DFT results

According to r2SCAN-L, BaLaAl2Ge2 [P-3m1] has a near-Fermi-level density of states (DOS, window half-width ≈ 0.4 eV) of 0.452 states/eV per atom.
At the r2SCAN+SOC level, Ag substituting for Ir in Nb3Ir [Pm-3n] (1 in 8) shows a near-Fermi-level density of states (DOS, window half-width ≈ 0.4 eV) of 0.747 states/eV per atom.
According to rev-vdW-DF2, Ti_V in orthorhombic vanadium chromium boride VCrB2 [Amm2] (1 in 7) has a near-Fermi-level density of states (DOS, window half-width ≈ 0.4 eV) of 0.521 states/eV per atom.
At the HISS level, a neutral C-on-S antisite in V4ZnC2S [P-6m2] (32-atom cell) shows a near-Fermi-level density of states (DOS, window half-width ≈ 0.4 eV) of 0.361 states/eV per atom.
According to r2SCAN, ZrTiCu2Si4 [P4mm] has a near-Fermi-level density of states (DOS, window half-width ≈ 0.4 eV) of 0.395 states/eV per atom.
At the r2SCAN level, neutral Au_Cu (next to 1 Au, 1 In and 6 Sn) in rhombohedral intermetallic Au2Cu3InSn6 [R-3] (24-atom cell) shows a near-Fermi-level density of states (DOS, window half-width ≈ 0.4 eV) of 0.360 states/eV per atom.
At the r2SCAN level, Cd_Ca in tetragonal Ca4GeP [P4/mmm] (1 in 16) shows a near-Fermi-level density of states (DOS, window half-width ≈ 0.4 eV) of 0.400 states/eV per atom.
According to r2SCAN+D3(BJ)-ATM, neutral B_i in triclinic hafnium tantalum carbide Hf5Ta2C7 [P-1] (28-atom cell) has a near-Fermi-level density of states (DOS, window half-width ≈ 0.4 eV) of 0.216 states/eV per atom.
At the optB88-vdW level, a neutral Au vacancy in Ba2SrAu [P4/mmm] (32-atom cell) shows a near-Fermi-level density of states (DOS, window half-width ≈ 0.4 eV) of 1.113 states/eV per atom.
According to LDA, neutral Sb_Se (site 2 of 2) in monoclinic La4SbSe2Sn [P2/m] (32-atom cell) has a near-Fermi-level density of states (DOS, window half-width ≈ 0.4 eV) of 0.320 states/eV per atom.
At the HSE06 level, tetragonal zirconium titanium niobium nitride Zr2TiNbN4 [P4mm] shows a near-Fermi-level density of states (DOS, window half-width ≈ 0.4 eV) of 0.299 states/eV per atom.
At the r2SCAN level, Nb_Ti in rhombohedral calcium titanium antimonide CaTiSb2 [R-3m] (1 in 7) shows a near-Fermi-level density of states (DOS, window half-width ≈ 0.4 eV) of 0.448 states/eV per atom.
At the AM05 level, Ir_W in tetragonal ditungsten boride [I4/mcm] (1 in 16) shows a near-Fermi-level density of states (DOS, window half-width ≈ 0.4 eV) of 0.504 states/eV per atom.
According to BEEF-vdW, orthorhombic strontium palladium copper arsenide Sr2PdCuAs2 [Amm2] has a near-Fermi-level density of states (DOS, window half-width ≈ 0.4 eV) of 0.311 states/eV per atom.
According to r2SCAN, Rh substituting for Ir in CrFe4Ir [F-43m] (1 in 4) has a near-Fermi-level density of states (DOS, window half-width ≈ 0.4 eV) of 0.806 states/eV per atom, a spin polarisation of the electronic states near the Fermi level of 39.86 %, a M_tot per cell of 60.7 Bohr magnetons and a maximum local spin moment of 3.145 Bohr magnetons.
According to HSE03, tetragonal cerium nickel silicide CeNi9Si2 [I41/amd] has a near-Fermi-level density of states (DOS, window half-width ≈ 0.4 eV) of 0.580 states/eV per atom.
At the PBEsol level, TaNb2MoCo8 [Cm] shows a near-Fermi-level density of states (DOS, window half-width ≈ 0.4 eV) of 1.484 states/eV per atom, a spin polarisation of the electronic states near the Fermi level of -4.25 % and a maximum local spin moment of 0.203 Bohr magnetons.
At the r2SCAN+D3(BJ) level, Ge_Pt in sudovikovite (platinum diselenide) (1 in 9) shows a near-Fermi-level density of states (DOS, window half-width ≈ 0.4 eV) of 0.135 states/eV per atom.
At the HSE06 level, neutral La_i in triclinic lanthanum titanium trioxide [P-1] (30-atom cell) shows a near-Fermi-level density of states (DOS, window half-width ≈ 0.4 eV) of 0.162 states/eV per atom.
According to LDA, tetragonal intermetallic BaZnIn3 [I4mm] has a near-Fermi-level density of states (DOS, window half-width ≈ 0.4 eV) of 0.364 states/eV per atom.
At the MVS level, As_Te (site 2 of 3) in triclinic Se5Te3Ti2Zr2 [P1] (1 in 9) shows a near-Fermi-level density of states (DOS, window half-width ≈ 0.4 eV) of 0.213 states/eV per atom.
At the HSEsol level, Y2OsNiSi2Ge2 [Pm] shows a near-Fermi-level density of states (DOS, window half-width ≈ 0.4 eV) of 0.380 states/eV per atom.
According to HSEsol, Zn_Ga in tetragonal intermetallic VRh3Ga2 [P4/mmm] (1 in 8) has a near-Fermi-level density of states (DOS, window half-width ≈ 0.4 eV) of 0.384 states/eV per atom.
At the HISS level, neutral Ti_Sc in rhombohedral scandium titanium nitride Sc3Ti5N8 [R-3m] (32-atom cell) shows a near-Fermi-level density of states (DOS, window half-width ≈ 0.4 eV) of 0.290 states/eV per atom.
At the MVS level, tetragonal intermetallic V2NiAu [P4/mmm] shows a near-Fermi-level density of states (DOS, window half-width ≈ 0.4 eV) of 1.019 states/eV per atom.
At the r2SCAN level, Sn substituting for Al in TiCo2Al2 [I4/mmm] (1 in 10) shows a near-Fermi-level density of states (DOS, window half-width ≈ 0.4 eV) of 0.781 states/eV per atom, a spin polarisation of the electronic states near the Fermi level of -37.48 %, a M_tot per cell of 15.94 Bohr magnetons and a maximum local spin moment of 1.631 Bohr magnetons.
At the BEEF-vdW level, EuCdSn [P63mc] (remark: doubtful) shows a near-Fermi-level density of states (DOS, window half-width ≈ 0.4 eV) of 1.627 states/eV per atom.
According to PBEsol, Nb6Zn2MgIn3 [I4mm] has a near-Fermi-level density of states (DOS, window half-width ≈ 0.4 eV) of 0.498 states/eV per atom and a formation energy referenced to the P4/mmm phases of Nb3ZnIn2 and Nb3ZnMg2 of -35.07 meV atom⁻¹.
According to PBEsol, hexagonal strontium iridium nitride Sr3IrN3 [P63/m] has a near-Fermi-level density of states (DOS, window half-width ≈ 0.4 eV) of 0.611 states/eV per atom.
According to MS-PBEl, Co_Ni (6-fold site) in trigonal intermetallic Ni2AgAl3 [P3m1] (1 in 8) has a near-Fermi-level density of states (DOS, window half-width ≈ 0.4 eV) of 0.519 states/eV per atom.
According to r2SCAN, tetragonal intermetallic Ti2CoCu2 [I4/mmm] has a near-Fermi-level density of states (DOS, window half-width ≈ 0.4 eV) of 0.950 states/eV per atom.
At the HSE06 level, neutral V_Nb in tetragonal intermetallic Zr2NbAu [P4/mmm] (32-atom cell) shows a near-Fermi-level density of states (DOS, window half-width ≈ 0.4 eV) of 0.852 states/eV per atom.